First-principles data

- Li3RhH4 (lithium rhodium hydride) [Cmcm, orthorhombic]: r2SCAN (remark: doubtful: two programs disagree under PBEsol) cell length a 3.762 angstrom
- LaFeSi3 (lanthanum iron silicide) [I4mm, tetragonal]: r2SCAN cell length a 4.166 angstrom, unit-cell edge length c 9.767 angstrom
- CsHF [C2/m, monoclinic]: PBEsol cell length a 5.834 angstrom, unit-cell parameter b 5.834 angstrom, unit-cell edge length c 8.520 angstrom
- Sr2CaPbSe4 (strontium calcium lead selenide) [P2/m, monoclinic]: r2SCAN cell length a 7.553 angstrom, unit-cell parameter b 4.369 angstrom, unit-cell edge length c 7.590 angstrom, density ρ 5.192 g/cm3, average nearest-neighbor distance ⟨dNN⟩ 3.062 angstrom, ∠(a, c) of the conventional cell 109.4 deg